fcc nickel, migration of the F interstitial, path: the lowest for long-range travel | RPBE (remark: a loosely converged saddle; it may have changed its form; this method missed its lab check) | minimum hopping barrier among orientations at ε_biaxial = +2% in the (111) plane: 0.485 eV